{"compound": "Rb2AgVSe4", "space_group": "Fddd", "method": "r2SCAN+rVV10", "K_0 [GPa]": 20}
{"compound": "Ti4VGe3(10-10) surface", "space_group": "P-31m", "method": "r²SCAN", "work function φ [eV]": 4.76}
{"compound": "Sr6Rh5O15", "space_group": "R32", "method": "r²SCAN", "total magnetic moment per atom [Bohr magnetons per atom]": 0.00}
{"compound": "Sc3VO6", "space_group": "R-3", "method": "G₀W₀@HSE06", "minimum spin-conserving direct band gap (HSE06+G0W0) [eV]": 3.54, "energy separation between spin-up and spin-down conduction band minima from one-shot GW on HSE06 [eV]": 0.98, "HSE06+G0W0 band gap [eV]": 3.51, "energy separation between spin-up and spin-down valence band maxima from one-shot GW on HSE06 [eV]": 2.74}